Computed values

At the DFT-r2SCAN level, an In atom (bonded to 5 O; 3.58 Å from the defect) at an O vacancy holding one H (charge -1; as H on metal; the missing O was bonded to 2 In, 1 Ga and 1 Zn; nearest metals Zn at 1.9 Å, Ga at 2.0 Å, In at 2.1 Å, In at 2.4 Å and Ga at 3.4 Å) in amorphous oxide with a metal composition of In:Ga:Zn = 3:1:2 (remark: such values missed their lab check, which had only other elements; a learned potential made the glass; it may ionize in a larger cell; metals trap two of the electrons, and in HSE06 such forms are almost never as stable as charge +1) shows a quadrupole coupling C_Q of ¹¹⁵In of -176 MHz and a field-gradient asymmetry η of 0.44. At the r²SCAN with semicore states level, an In atom (bonded to 6 O at 2.10 to 2.29 Å) in amorphous oxide with a metal composition of In:Ga:Zn = 2:2:1 (non-defective cell, melt-quench realization 1) (remark: such values missed their lab check, which had only other elements; a learned potential made the glass) shows a quadrupole coupling C_Q of ¹¹⁵In of -244 MHz. At the HSE06 on r²SCAN geometries level, an In atom (bonded to 6 O; 3.57 Å from the defect) at interstitial H (charge -1; as H on metal; nearest metals Zn at 1.7 Å, In at 1.8 Å, Ga at 3.0 Å, Zn at 3.0 Å and Ga at 3.5 Å) in amorphous InGaZnO4 cooled from the melt at 270 K/ps (remark: such values missed their lab check, which had only other elements; a learned potential made the glass; usually not the lowest form at this charge) shows a quadrupole coupling C_Q of ¹¹⁵In of 241 MHz. According to LAK on r²SCAN geometries, an In atom (bonded to 6 O at 2.06 to 2.38 Å) in non-crystalline In2O3 (non-defective cell, melt-quench realization 3) (remark: such values missed their lab check, which had only other elements; a learned potential made the glass) has a quadrupole coupling C_Q of ¹¹⁵In of 272 MHz. According to LAK on r²SCAN geometries, an In atom (bonded to 6 O; 2.50 Å from the defect) at an O vacancy holding two H (charge +2; as one H on metal and a hydroxyl; the missing O was bonded to 3 In; nearest metals In at 1.8 Å, In at 2.5 Å, In at 2.7 Å, Zn at 3.3 Å and In at 3.5 Å) in amorphous oxide with a metal composition of In:Ga:Zn = 3:1:1 (remark: such values missed their lab check, which had only other elements; a learned potential made the glass) has a quadrupole coupling C_Q of ¹¹⁵In of -296 MHz. According to LAK on r²SCAN geometries, an In atom (bonded to 6 O; 3.99 Å from the defect) at an O vacancy holding two H (charge +2; as one H on metal and a hydroxyl; the missing O was bonded to 2 In and 2 Zn; nearest metals Zn at 1.9 Å, In at 2.2 Å, In at 2.2 Å, Zn at 2.6 Å and Zn at 3.5 Å) in amorphous oxide with a metal composition of In:Ga:Zn = 2:1:1 (remark: such values missed their lab check, which had only other elements; a learned potential made the glass) has a quadrupole coupling C_Q of ¹¹⁵In of 235 MHz. According to HSE06 on r²SCAN geometries, an In atom (bonded to 6 O at 2.11 to 2.47 Å) in non-crystalline In-Zn oxide of metal composition In:Zn = 1:1 (non-defective cell, melt-quench realization 3) (remark: such values missed their lab check, which had only other elements; a learned potential made the glass) has a quadrupole coupling C_Q of ¹¹⁵In of 110 MHz. At the LAK on r²SCAN geometries level, an In atom (bonded to 6 O; 2.90 Å from the defect) at interstitial H (charge -1; as a hydroxyl; nearest metals Ga at 2.4 Å, Zn at 2.6 Å, In at 2.9 Å, Zn at 3.0 Å and Zn at 3.0 Å) in amorphous oxide with a metal composition of In:Ga:Zn = 1:3:2 (remark: such values missed their lab check, which had only other elements; a learned potential made the glass; metals trap two of the electrons, and in HSE06 such forms are almost never as stable as charge +1; includes a lasting rearrangement of the glass) shows a quadrupole coupling C_Q of ¹¹⁵In of 324 MHz. According to HSE06 on r²SCAN geometries, an In atom (with a share of the trapped electrons; neighbours O at 2.19, 2.30, 2.31, 2.38 and 2.53 Å; nearest metal In at 3.03 Å; 1.86 Å from the defect) at an O vacancy (charge 0; the missing O was bonded to 4 In; nearest metals In at 1.9 Å, In at 2.1 Å, In at 2.2 Å, In at 2.6 Å and In at 3.6 Å) in non-crystalline In-Ga oxide of metal composition In:Ga = 2:1 (remark: such values missed their lab check, which had only other elements; a learned potential made the glass; it may ionize in a larger cell) has a quadrupole coupling C_Q of ¹¹⁵In of 209 MHz and a field-gradient asymmetry η of 0.46. At the LAK on r²SCAN geometries level, an In atom (bonded to 5 O at 2.02 to 2.26 Å) in amorphous oxide with a metal composition of In:Ga:Zn = 2:1:2 (non-defective cell, melt-quench realization 4) (remark: such values missed their lab check, which had only other elements; a learned potential made the glass) shows a quadrupole coupling C_Q of ¹¹⁵In of 217 MHz. According to HSE06 on r²SCAN geometries, an In atom (bonded to 6 O; 3.73 Å from the defect) at an O vacancy holding one H (charge +1; as H on metal; the missing O was bonded to 3 In; nearest metals In at 2.0 Å, In at 2.1 Å, In at 2.2 Å, In at 3.7 Å and In at 3.7 Å) in non-crystalline In-Ga oxide of metal composition In:Ga = 3:1 (remark: such values missed their lab check, which had only other elements; a learned potential made the glass) has a quadrupole coupling C_Q of ¹¹⁵In of 186 MHz. According to r²SCAN with semicore states, an In atom (bonded to 5 O at 2.07 to 2.29 Å) in amorphous oxide with a metal composition of In:Ga:Zn = 10:1:1 (non-defective cell, melt-quench realization 4) (remark: such values missed their lab check, which had only other elements; a learned potential made the glass) has a quadrupole coupling C_Q of ¹¹⁵In of -285 MHz. At the HSE06 on r²SCAN geometries level, an In atom (with a share of the trapped electrons; neighbours O at 2.22, 2.26, 2.30, 2.34 and 2.35 Å; nearest metal Zn at 2.60 Å; 2.82 Å from the defect) at interstitial H (charge -1; as a hydroxyl; nearest metals Zn at 2.5 Å, In at 2.8 Å, In at 2.8 Å, Ga at 3.0 Å and Ga at 3.1 Å) in amorphous oxide with a metal composition of In:Ga:Zn = 4:1:1 (remark: such values missed their lab check, which had only other elements; a learned potential made the glass; it may ionize in a larger cell; metals trap two of the electrons, and in HSE06 such forms are almost never as stable as charge +1) shows a quadrupole coupling C_Q of ¹¹⁵In of -294 MHz and a field-gradient asymmetry η of 0.70. At the LAK on r²SCAN geometries level, an In atom (bonded to 5 O and 1 H; to 6 O without the defect; 2.02 Å from the defect) at an O vacancy holding one H (charge -1; as H on metal; the missing O was bonded to 3 In and 1 Ga; nearest metals In at 2.0 Å, Ga at 2.1 Å, In at 2.2 Å, In at 2.4 Å and Ga at 3.2 Å) in non-crystalline In-Ga oxide of metal composition In:Ga = 1:1 (remark: such values missed their lab check, which had only other elements; a learned potential made the glass; it may ionize in a larger cell; metals trap two of the electrons, and in HSE06 such forms are almost never as stable as charge +1) shows a quadrupole coupling C_Q of ¹¹⁵In of -243 MHz. At the r²SCAN with semicore states level, an In atom (bonded to 5 O at 2.07 to 2.22 Å) in non-crystalline In-Zn oxide of metal composition In:Zn = 1:3 (non-defective cell, melt-quench realization 1) (remark: such values missed their lab check, which had only other elements; a learned potential made the glass) shows a quadrupole coupling C_Q of ¹¹⁵In of -170 MHz. At the HSE06 on r²SCAN geometries level, an In atom (bonded to 5 O; 3.90 Å from the defect) at an O vacancy holding two H (charge +2; as one H on metal and a hydroxyl; the missing O was bonded to 4 In; nearest metals In at 2.1 Å, In at 2.2 Å, In at 2.7 Å, In at 3.1 Å and In at 3.5 Å) in non-crystalline In-Zn oxide of metal composition In:Zn = 2:1 (remark: such values missed their lab check, which had only other elements; a learned potential made the glass) shows a quadrupole coupling C_Q of ¹¹⁵In of -134 MHz. At the LAK on r²SCAN geometries level, an In atom (bonded to 5 O; 3.78 Å from the defect) at an O vacancy (charge +2; the missing O was bonded to 3 In and 1 Zn; nearest metals In at 2.3 Å, In at 2.3 Å, Zn at 2.6 Å, In at 2.6 Å and In at 3.7 Å) in amorphous oxide with a metal composition of In:Ga:Zn = 5:1:3 (remark: such values missed their lab check, which had only other elements; a learned potential made the glass; the sign means little, as η is near 1) shows a quadrupole coupling C_Q of ¹¹⁵In of 122 MHz.